Task: estimate the DFT (PBEsol) result for ZrVC2 (space group R3m).
Answer: mean atomic volume 13.4 Å^3/atom